PBEsol on rescaled r²SCAN geometries run on AlRu (Pm-3m), free-standing 1.05 nm thick (110) film, slab of 5 atomic layers, ordered F adlayer (7.9 atoms/nm²) on the top surface (remark: this method missed its lab check on elements' work functions) finished: average work function of the top and bottom surfaces = 4.99 eV
r²SCAN-D4//ωB97X-D3(BJ) run on gas-phase dissociative electron attachment e⁻ + GeCl2(NMe2) → GeCl2⁻ + NMe2 (remark: not checked against measurements) finished: reaction threshold energy from thermochemistry at 0 K = -0.26 eV
PBEsol on HSE06 geometries run on bixbyite In2O3 (Ia-3), vacant In site (Va(In)), charge +2, spin 3/2, on the In site with 6 O at a mean 2.19 Å, about C2 symmetry, nucleus: In with 6 O at 2.13 to 2.23 Å, 2.18 Å from the atom with the most spin, mean of 2 alike (remark: a lower, rearranged state exists; the state is in doubt; the ground state is unsure; not a gapped ground state in this method; the isotropic part lacks core polarization) finished: indium-115 isotropic HFC constant = -36.3 MHz, ¹¹⁵In anisotropic HF coupling A_aniso (A∥ = A_iso + 2A_aniso) = -0.54 MHz
scalar-relativistic LDA run on free pair of neutral germanium and ruthenium atoms, lowest-lying state found, central collision (b = 0), energy in the centre-of-mass frame (remark: not checked against measurements) finished: minimum approach distance at an energy of 1000 eV = 0.619 Å, minimum approach distance at an energy of 3000 eV = 0.4476 Å